At the RPBE on r2SCAN geometries level, tin diffusion by exchange with a vacancy in cubic tantalum monocarbide (Fm-3m) (C-substitutional, in a pair with V_C, rich limits at Δμi = 0 or zero vacancy formation energy, whichever is reached first, without other compounds) (remark: the same calculation in r2SCAN missed its lab check; diffusion in real samples may be far faster) shows a Ta-rich activation energy for diffusion via equilibrium vacancies of 2.84 eV and a C-rich activation energy for diffusion via equilibrium vacancies of 3.25 eV.
According to optB86b-vdW on r2SCAN geometries, Sc migration by the vacancy mechanism in Ni2Al3 (P-3m1) (on Al's site, paired with a vacancy of Al, rich limits set by the pure elements or spontaneous vacancies, ignoring other compounds) (remark: the same calculation in r2SCAN missed its lab check; an upper bound; diffusion in real samples may be far faster) has a Ni-rich activation energy for diffusion via equilibrium vacancies of 2.45 eV and an Al-rich activation energy for diffusion via equilibrium vacancies of 3.48 eV.
At the optB86b-vdW on r2SCAN geometries level, bismuth diffusion by exchange with a vacancy in cubic niobium(IV) carbide (Fm-3m) (C-substitutional, in a pair with V_C, rich limits at Δμi = 0 or zero vacancy formation energy, whichever is reached first, without other compounds) (remark: the same calculation in r2SCAN missed its lab check; diffusion in real samples may be far faster) shows a Nb-rich activation energy for diffusion via equilibrium vacancies of 3.41 eV and a C-rich activation energy for diffusion via equilibrium vacancies of 3.53 eV.
According to RPBE on r2SCAN geometries, iridium diffusion by exchange with a vacancy in cubic trinickel silicide (Pm-3m) (Ni-substitutional, in a pair with V_Ni, rich limits at Δμi = 0 or zero vacancy formation energy, whichever is reached first, without other compounds) (remark: the same calculation in r2SCAN missed its lab check; diffusion in real samples may be far faster) has a Ni-rich activation energy for diffusion via equilibrium vacancies of 2.49 eV and a Si-rich activation energy for diffusion via equilibrium vacancies of 1.92 eV.
At the optB86b-vdW on r2SCAN geometries level, rhodium diffusion by exchange with a vacancy in cubic hafnium mononitride (Fm-3m) (Hf-substitutional, in a pair with V_Hf, rich limits at Δμi = 0 or zero vacancy formation energy, whichever is reached first, without other compounds) (remark: the same calculation in r2SCAN missed its lab check; diffusion in real samples may be far faster) shows a Hf-rich activation energy for diffusion via equilibrium vacancies of 4.49 eV and a N-rich activation energy for diffusion via equilibrium vacancies of 2.83 eV.
According to optB86b-vdW on r2SCAN geometries, Ca migration by the vacancy mechanism in RhAl (Pm-3m) (on Rh's site, paired with a vacancy of Rh, rich limits set by the pure elements or spontaneous vacancies, ignoring other compounds) (remark: the same calculation in r2SCAN missed its lab check; may not be converged with the cell's size; an upper bound; diffusion in real samples may be far faster) has a Rh-rich activation energy for diffusion via equilibrium vacancies of 4.89 eV and an Al-rich activation energy for diffusion via equilibrium vacancies of 3.16 eV.
According to r2SCAN, cobalt diffusion by exchange with a vacancy in cubic OsAl (Pm-3m) (Os-substitutional, in a pair with V_Os, rich limits at Δμi = 0 or zero vacancy formation energy, whichever is reached first, without other compounds) (remark: this method missed its lab check; an upper bound; diffusion in real samples may be far faster) has an Os-rich activation energy for diffusion via equilibrium vacancies of 4.18 eV and an Al-rich activation energy for diffusion via equilibrium vacancies of 3.29 eV.
At the optB86b-vdW on r2SCAN geometries level, bismuth diffusion by exchange with a vacancy in cubic zirconium monocarbide (Fm-3m) (Zr-substitutional, in a pair with V_Zr, rich limits at Δμi = 0 or zero vacancy formation energy, whichever is reached first, without other compounds) (remark: the same calculation in r2SCAN missed its lab check; an upper bound; a lower path may be missing; diffusion in real samples may be far faster) shows a Zr-rich activation energy for diffusion via equilibrium vacancies of 10.33 eV and a C-rich activation energy for diffusion via equilibrium vacancies of 9.14 eV.
According to r2SCAN, K migration by the vacancy mechanism in TiB2 (P6/mmm) (on Ti's site, paired with a vacancy of Ti, rich limits set by the pure elements or spontaneous vacancies, ignoring other compounds) (remark: this method missed its lab check; may not be converged with the cell's size; diffusion in real samples may be far faster) has a Ti-rich activation energy for diffusion via equilibrium vacancies of 10.56 eV and a B-rich activation energy for diffusion via equilibrium vacancies of 7.19 eV.
According to optB86b-vdW on r2SCAN geometries, silicon diffusion via vacancies in cubic nickel disilicide (Fm-3m) (self-diffusion, chemical potentials bounded by the elemental phases or spontaneous vacancy formation, competing compounds not considered) (remark: the same calculation in r2SCAN missed its lab check; an upper bound; diffusion in real samples may be far faster) has a Ni-rich activation energy for diffusion via equilibrium vacancies of 1.24 eV and a Si-rich activation energy for diffusion via equilibrium vacancies of 1.73 eV.
According to PBEsol on r2SCAN geometries, bismuth diffusion by exchange with a vacancy in trigonal divanadium nitride (P-31m) (at a V lattice site with a paired V vacancy, rich limits bounded by the pure elements or by spontaneously forming vacancies, no competing compounds included) (remark: the same calculation in r2SCAN missed its lab check; diffusion in real samples may be far faster) has a V-rich activation energy for diffusion via equilibrium vacancies of 3.66 eV and a N-rich activation energy for diffusion via equilibrium vacancies of 1.98 eV.
According to PBEsol on r2SCAN geometries, zirconium diffusion by exchange with a vacancy in trigonal tungsten semicarbide (P-31m) (W-substitutional, in a pair with V_W, rich limits at Δμi = 0 or zero vacancy formation energy, whichever is reached first, without other compounds) (remark: the same calculation in r2SCAN missed its lab check; diffusion in real samples may be far faster) has a W-rich activation energy for diffusion via equilibrium vacancies of 5.01 eV and a C-rich activation energy for diffusion via equilibrium vacancies of 4.90 eV.
According to RPBE on r2SCAN geometries, zirconium diffusion by exchange with a vacancy in hexagonal vanadium aluminium carbide (P6₃/mmc) (Al-site substitutional–vacancy pair, vacancy also on the Al site) (remark: the same calculation in r2SCAN missed its lab check; an upper bound; diffusion in real samples may be far faster) has an Ea for diffusion, equilibrium cv, vs. bulk Al of 3.45 eV.
According to optB86b-vdW on r2SCAN geometries, tin diffusion by exchange with a vacancy in trigonal niobium subnitride (P-31m) (Nb-substitutional, in a pair with V_Nb, rich limits at Δμi = 0 or zero vacancy formation energy, whichever is reached first, without other compounds) (remark: the same calculation in r2SCAN missed its lab check; diffusion in real samples may be far faster) has a Nb-rich activation energy for diffusion via equilibrium vacancies of 5.90 eV and a N-rich activation energy for diffusion via equilibrium vacancies of 4.32 eV.
According to r2SCAN, yttrium diffusion by exchange with a vacancy in cubic zirconium mononitride (Fm-3m) (Zr-substitutional, in a pair with V_Zr, rich limits at Δμi = 0 or zero vacancy formation energy, whichever is reached first, without other compounds) (remark: this method missed its lab check; diffusion in real samples may be far faster) has a Zr-rich activation energy for diffusion via equilibrium vacancies of 6.57 eV and a N-rich activation energy for diffusion via equilibrium vacancies of 4.35 eV.
According to optB86b-vdW on r2SCAN geometries, potassium diffusion by exchange with a vacancy in tetragonal niobium trialuminide (I4/mmm) (Al-substitutional, in a pair with V_Al, rich limits at Δμi = 0 or zero vacancy formation energy, whichever is reached first, without other compounds) (remark: the same calculation in r2SCAN missed its lab check; an upper bound; diffusion in real samples may be far faster) has a Nb-rich activation energy for diffusion via equilibrium vacancies of 3.06 eV and an Al-rich activation energy for diffusion via equilibrium vacancies of 3.62 eV.
At the optB86b-vdW on r2SCAN geometries level, antimony diffusion by exchange with a vacancy in hexagonal niobium disilicide (P6₂22) (Si-substitutional, in a pair with V_Si, rich limits at Δμi = 0 or zero vacancy formation energy, whichever is reached first, without other compounds) (remark: the same calculation in r2SCAN missed its lab check; diffusion in real samples may be far faster) shows a Nb-rich activation energy for diffusion via equilibrium vacancies of 2.10 eV and a Si-rich activation energy for diffusion via equilibrium vacancies of 2.90 eV.
At the r2SCAN level, calcium diffusion by exchange with a vacancy in cubic ruthenium monoaluminide (Pm-3m) (Al-substitutional, in a pair with V_Al, rich limits at Δμi = 0 or zero vacancy formation energy, whichever is reached first, without other compounds) (remark: this method missed its lab check; an upper bound; the vacancy wasn't relaxed in its final electronic state; diffusion in real samples may be far faster) shows a Ru-rich activation energy for diffusion via equilibrium vacancies of 5.44 eV and an Al-rich activation energy for diffusion via equilibrium vacancies of 6.86 eV.
At the optB86b-vdW on r2SCAN geometries level, iron diffusion by exchange with a vacancy in orthorhombic titanium monosilicide (Pnma) (substituting for Ti, with an Ti vacancy partner, cell setting b < c < a, rich conditions bounded by the elemental phases or by spontaneous vacancy formation, other compounds neglected) (remark: the same calculation in r2SCAN missed its lab check; diffusion in real samples may be far faster) shows a Ti-rich activation energy for diffusion via equilibrium vacancies of 6.05 eV and a Si-rich activation energy for diffusion via equilibrium vacancies of 4.51 eV.
According to RPBE on r2SCAN geometries, germanium diffusion by exchange with a vacancy in hexagonal zirconium (P6₃/mmc) (Zr-site substitutional–vacancy pair, vacancy also on the Zr site) (remark: the same calculation in r2SCAN missed its lab check on differences between solutes) has a diffusion activation energy at the equilibrium vacancy concentration of 2.83 eV and an activation energy of diffusion at a fixed vacancy concentration of 0.78 eV.
At the optB86b-vdW on r2SCAN geometries level, nickel diffusion via vacancies in orthorhombic dinickel silicide (Pnma) (matrix self-diffusion, conventional cell b < a < c, Δμi ≤ 0 and vacancy E_f ≥ 0 as the only bounds on the rich limits, no limits from other compounds) (remark: the same calculation in r2SCAN missed its lab check; diffusion in real samples may be far faster) shows a Ni-rich activation energy for diffusion via equilibrium vacancies of 2.22 eV and a Si-rich activation energy for diffusion via equilibrium vacancies of 1.42 eV.
At the PBEsol on r2SCAN geometries level, cobalt diffusion by exchange with a vacancy in orthorhombic iridium monosilicide (Pnma) (Si-substitutional, in a pair with V_Si, axes chosen so that c > a > b, rich limits at Δμi = 0 or zero vacancy formation energy, whichever is reached first, without other compounds) (remark: the same calculation in r2SCAN missed its lab check; an upper bound; diffusion in real samples may be far faster) shows an Ir-rich activation energy for diffusion via equilibrium vacancies of 2.61 eV and a Si-rich activation energy for diffusion via equilibrium vacancies of 4.06 eV.
At the PBEsol on r2SCAN geometries level, rhodium diffusion by exchange with a vacancy in cubic cobalt disilicide (Fm-3m) (initial Rh substitution on the Si sublattice with an Si vacancy, most stable pair places Rh on a Co site, chemical-potential bounds set by the pure elements or zero vacancy formation energy, no other compounds considered) (remark: the same calculation in r2SCAN missed its lab check; an upper bound; a lower path may be missing; diffusion in real samples may be far faster) shows a Co-rich activation energy for diffusion via equilibrium vacancies of 3.03 eV and a Si-rich activation energy for diffusion via equilibrium vacancies of 3.90 eV.
At the r2SCAN level, Ir migration by the vacancy mechanism in Ru (P63/mmc) (on Ru's site, paired with a vacancy of Ru) (remark: this method missed its lab check on differences between solutes) shows a diffusion activation energy at the equilibrium vacancy concentration of 5.27 eV and an activation energy of diffusion at a fixed vacancy concentration of 2.45 eV.